## Mg$_{2}$Pd$_{3}$Pt [Cmmm]
r²SCAN results
remark: metallic, and in good metals electrons carry most of the heat
bulk modulus divided by modulus of rigidity: 2.75
longitudinal speed of sound: 4.51 km s⁻¹
shear sound velocity: 2.23 km s⁻¹
average acoustic velocity: 2.51 km s⁻¹
T$_{Debye}$: 300 K
κ$_{L}$,min: 0.81 W m-1 K-1

## CoGa$_{3}$Lu$_{2}$ [P$\bar{3}$m1]
r²SCAN results
remark: metallic, and in good metals electrons carry most of the heat
bulk modulus divided by modulus of rigidity: 1.51
longitudinal speed of sound: 4.35 km s⁻¹
shear sound velocity: 2.58 km s⁻¹
average acoustic velocity: 2.85 km s⁻¹
T$_{Debye}$: 324 K
κ$_{L}$,min: 0.77 W m-1 K-1

## Ag$_{12}$Ga$_{3}$Mg [P4/mmm]
r²SCAN results
remark: metallic, and in good metals electrons carry most of the heat
bulk modulus divided by modulus of rigidity: 4.37
longitudinal speed of sound: 3.64 km s⁻¹
shear sound velocity: 1.53 km s⁻¹
average acoustic velocity: 1.73 km s⁻¹
T$_{Debye}$: 200 K
κ$_{L}$,min: 0.56 W m-1 K-1

## Ba$_{3}$BiSn$_{4}$ [I4/mcm]
r²SCAN results
remark: metallic, and in good metals electrons carry most of the heat
bulk modulus divided by modulus of rigidity: 1.81
longitudinal speed of sound: 2.87 km s⁻¹
shear sound velocity: 1.62 km s⁻¹
average acoustic velocity: 1.80 km s⁻¹
T$_{Debye}$: 162 K
κ$_{L}$,min: 0.31 W m-1 K-1

## Pb2MgWO6 [Fm-3m]
r²SCAN results
bulk modulus divided by modulus of rigidity: 2.04
longitudinal speed of sound: 5.08 km s⁻¹
shear sound velocity: 2.76 km s⁻¹
average acoustic velocity: 3.08 km s⁻¹
T$_{Debye}$: 394 K
κ$_{L}$,min: 1.1 W m-1 K-1

## La$_{4}$PPtS$_{2}$ [P2/m]
r²SCAN+rVV10 results
remark: metallic, and in good metals electrons carry most of the heat
bulk modulus divided by modulus of rigidity: 2.51
longitudinal speed of sound: 4.27 km s⁻¹
shear sound velocity: 2.18 km s⁻¹
average acoustic velocity: 2.44 km s⁻¹
T$_{Debye}$: 243 K
κ$_{L}$,min: 0.54 W m-1 K-1

## Sr3Pd7Zn2 [R-3m]
r²SCAN results
remark: metallic, and in good metals electrons carry most of the heat
bulk modulus divided by modulus of rigidity: 2.49
longitudinal speed of sound: 4.22 km s⁻¹
shear sound velocity: 2.16 km s⁻¹
average acoustic velocity: 2.42 km s⁻¹
T$_{Debye}$: 268 K
κ$_{L}$,min: 0.66 W m-1 K-1

## ScYZr$_{2}$ [Amm2]
r²SCAN results
remark: metallic, and in good metals electrons carry most of the heat
bulk modulus divided by modulus of rigidity: 1.62
longitudinal speed of sound: 4.80 km s⁻¹
shear sound velocity: 2.79 km s⁻¹
average acoustic velocity: 3.10 km s⁻¹
T$_{Debye}$: 312 K
κ$_{L}$,min: 0.66 W m-1 K-1

## FeNiSe$_{4}$ [P2$_{1}$/c]
r²SCAN results
bulk modulus divided by modulus of rigidity: 1.19
longitudinal speed of sound: 5.26 km s⁻¹
shear sound velocity: 3.31 km s⁻¹
average acoustic velocity: 3.64 km s⁻¹
T$_{Debye}$: 420 K
κ$_{L}$,min: 0.99 W m-1 K-1

## Ba$_{4}$MgO$_{12}$Sb$_{3}$ [Im$\bar{3}$m]
r²SCAN results
remark: metallic, and in good metals electrons carry most of the heat
bulk modulus divided by modulus of rigidity: 1.54
longitudinal speed of sound: 6.17 km s⁻¹
shear sound velocity: 3.64 km s⁻¹
average acoustic velocity: 4.03 km s⁻¹
T$_{Debye}$: 497 K
κ$_{L}$,min: 1.3 W m-1 K-1

## Al$_{11}$Re$_{4}$ [P$\bar{1}$]
r²SCAN results
remark: metallic, and in good metals electrons carry most of the heat
bulk modulus divided by modulus of rigidity: 1.66
longitudinal speed of sound: 6.15 km s⁻¹
shear sound velocity: 3.55 km s⁻¹
average acoustic velocity: 3.95 km s⁻¹
T$_{Debye}$: 476 K
κ$_{L}$,min: 1.2 W m-1 K-1

## Fe$_{6}$Ga$_{6}$Tb [Immm]
r²SCAN results
remark: metallic, and in good metals electrons carry most of the heat
bulk modulus divided by modulus of rigidity: 1.74
longitudinal speed of sound: 5.19 km s⁻¹
shear sound velocity: 2.96 km s⁻¹
average acoustic velocity: 3.29 km s⁻¹
T$_{Debye}$: 404 K
κ$_{L}$,min: 1.1 W m-1 K-1

## PtRhSi$_{2}$Sr [I$\bar{4}$m2]
r²SCAN results
remark: metallic, and in good metals electrons carry most of the heat
bulk modulus divided by modulus of rigidity: 2.17
longitudinal speed of sound: 4.42 km s⁻¹
shear sound velocity: 2.36 km s⁻¹
average acoustic velocity: 2.64 km s⁻¹
T$_{Debye}$: 300 K
κ$_{L}$,min: 0.74 W m-1 K-1

## C$_{5}$H$_{7}$CdCl$_{2}$N$_{3}$O$_{3}$ [P$\bar{1}$]
r²SCAN+rVV10 results
bulk modulus divided by modulus of rigidity: 2.64
longitudinal speed of sound: 3.52 km s⁻¹
shear sound velocity: 1.77 km s⁻¹
average acoustic velocity: 1.98 km s⁻¹
T$_{Debye}$: 263 K
κ$_{L}$,min: 0.78 W m-1 K-1

## TiMnIrGe [F-43m]
r²SCAN results
bulk modulus divided by modulus of rigidity: 2.03
longitudinal speed of sound: 5.88 km s⁻¹
shear sound velocity: 3.21 km s⁻¹
average acoustic velocity: 3.58 km s⁻¹
T$_{Debye}$: 450 K
κ$_{L}$,min: 1.2 W m-1 K-1

## AgO$_{8}$S$_{2}$Ti [C2/m]
r²SCAN+U results
bulk modulus divided by modulus of rigidity: 2.21
longitudinal speed of sound: 4.38 km s⁻¹
shear sound velocity: 2.33 km s⁻¹
average acoustic velocity: 2.60 km s⁻¹
T$_{Debye}$: 328 K
κ$_{L}$,min: 0.90 W m-1 K-1

## Mg$_{2}$Pd$_{6}$Te [P$\bar{6}$2m]
r²SCAN results
remark: metallic, and in good metals electrons carry most of the heat
bulk modulus divided by modulus of rigidity: 3.44
longitudinal speed of sound: 4.34 km s⁻¹
shear sound velocity: 1.99 km s⁻¹
average acoustic velocity: 2.24 km s⁻¹
T$_{Debye}$: 263 K
κ$_{L}$,min: 0.72 W m-1 K-1

## monoclinic beta-MoO$_{3}$
r²SCAN results
bulk modulus divided by modulus of rigidity: 0.81
longitudinal speed of sound: 4.41 km s⁻¹
shear sound velocity: 3.01 km s⁻¹
average acoustic velocity: 3.28 km s⁻¹
T$_{Debye}$: 409 K
κ$_{L}$,min: 1.0 W m-1 K-1
observed: MoO3 (Pnma): Debye temperature 340 K (calorimetric, specific heat)

## ilmenite-type O$_{3}$SiZn [R$\bar{3}$]
r²SCAN results
bulk modulus divided by modulus of rigidity: 2.79
longitudinal speed of sound: 7.79 km s⁻¹
shear sound velocity: 3.83 km s⁻¹
average acoustic velocity: 4.30 km s⁻¹
T$_{Debye}$: 617 K
κ$_{L}$,min: 2.0 W m-1 K-1

## Ag$_{2}$GaIn$_{4}$ [C2/m]
r²SCAN results
remark: metallic, and in good metals electrons carry most of the heat
bulk modulus divided by modulus of rigidity: 3.81
longitudinal speed of sound: 3.08 km s⁻¹
shear sound velocity: 1.36 km s⁻¹
average acoustic velocity: 1.53 km s⁻¹
T$_{Debye}$: 161 K
κ$_{L}$,min: 0.40 W m-1 K-1

## MnO$_{6}$SnZr [P4$_{2}$nm]
r²SCAN+U results
bulk modulus divided by modulus of rigidity: 2.08
longitudinal speed of sound: 7.78 km s⁻¹
shear sound velocity: 4.21 km s⁻¹
average acoustic velocity: 4.70 km s⁻¹
T$_{Debye}$: 622 K
κ$_{L}$,min: 1.8 W m-1 K-1

## C$_{20}$H$_{14}$O$_{10}$Zn [P$\bar{1}$]
r²SCAN+rVV10 results
bulk modulus divided by modulus of rigidity: 2.18
longitudinal speed of sound: 4.34 km s⁻¹
shear sound velocity: 2.32 km s⁻¹
average acoustic velocity: 2.59 km s⁻¹
T$_{Debye}$: 368 K
κ$_{L}$,min: 1.1 W m-1 K-1

## MnGeTeO6 [P312]
r²SCAN+U results
bulk modulus divided by modulus of rigidity: 2.10
longitudinal speed of sound: 6.32 km s⁻¹
shear sound velocity: 3.41 km s⁻¹
average acoustic velocity: 3.81 km s⁻¹
T$_{Debye}$: 504 K
κ$_{L}$,min: 1.4 W m-1 K-1

## SeY$_{2}$ [P$\bar{3}$m1]
r²SCAN+rVV10 results
remark: metallic, and in good metals electrons carry most of the heat
bulk modulus divided by modulus of rigidity: 1.62
longitudinal speed of sound: 4.71 km s⁻¹
shear sound velocity: 2.74 km s⁻¹
average acoustic velocity: 3.04 km s⁻¹
T$_{Debye}$: 299 K
κ$_{L}$,min: 0.62 W m-1 K-1